Simulation summary

## Ta4Mo, (100) surface slab, ~11 Å thick ({210} of the parent cubic lattice), outermost Ta replaced by Zr
WC results
density of states within about 0.2 eV of the Fermi level: 1.174 states/eV per atom

## V3S2 [I4/mmm, #139], two-dimensional (2D) nanosheet, layer count 3
rVV10 results
density of states within about 0.2 eV of the Fermi level: 0.661 states/eV per atom

## ThCrS3(100) slab [Pnma, #62], slab thickness = 10.6 Å
PBEsol results
remark: not the ground state
density of states within about 0.2 eV of the Fermi level: 0.466 states/eV per atom
spin polarisation near the Fermi level: -28.86 %
largest spin moment on one atom: 2.922 μB

## Co3Pd [I4/mmm], (100) surface, 3.6 Å film
LDA+SOC results
density of states within about 0.2 eV of the Fermi level: 1.500 states/eV per atom
largest spin moment on one atom: 1.876 μB
largest orbital moment on one atom, in size: 0.098 μB